β-Ga2O3, carbon-hydrogen pair (C(O)–H(i)), charge +1, at a 3-fold site of O, C1 symmetry, local vibrational mode: the highest of 4, mainly a stretch of O-H by r²SCAN (remark: rough, as the stretch pulls hard on its neighbours) => harmonic wavenumber 2340 cm-1, harmonic wavenumber (80-site cell, one k-point) 2319 cm-1, harmonic wavenumber (D in place of the defect's H) 1719 cm-1, harmonic wavenumber (¹⁸O in place of ¹⁶O at an O 1.04 Å from the defect's H) 2331 cm-1
Al2MgO4 spinel, lanthanum at the aluminum position (La(Al)) by r²SCAN => distance from the La atom to its nearest neighbour, O (charge +1) 2.22 Å, displacement of the La atom from the lattice site (charge +1) 0.00 Å, distance from the La atom to its nearest neighbour, O (charge 0) 2.29 Å, displacement of the La atom from the lattice site (charge 0) 0.02 Å